formula  symmetry  case  lab value  functional  remark  formation energy [eV atom⁻¹]
NbMo$_2$Co$_3$  P$\bar{6}$m2  -  -  DFT (LDA)  doubtful: it includes the strain energy of another functional's geometry  0.16
BaPdAgBi2  P4/nmm  -  -  TPSS  doubtful: it includes the strain energy of another functional's geometry  -0.54
A15 Mo$_3$Ge  -  -  formation enthalpy = -21 kJ/mol  r2SCAN-L  doubtful: it includes the strain energy of another functional's geometry  -0.12
Gd2B3C2  Cmmm  -  -  DFT-r2SCAN  -  -0.58
Mg$_4$Y$_6$AlZn  P2/m  superlattice with 1/1 periodicity  -  DFT (LDA)  doubtful: it includes the strain energy of another functional's geometry  -0.18
ordered WSi$_{0.5}$Ge$_{1.5}$  Amm2  -  -  DFT (LDA)  doubtful: it includes the strain energy of another functional's geometry  -0.11
CrFeCoRu  I$\bar{4}$m2  superlattice with 3/3 periodicity  -  MACE-MPA-0 (machine-learned potential)  -  0.09
CdHgMg$_4$S$_2$Te$_3$Se  Cm  superlattice with 1/1 periodicity  -  DFT-r2SCAN  -  -1.00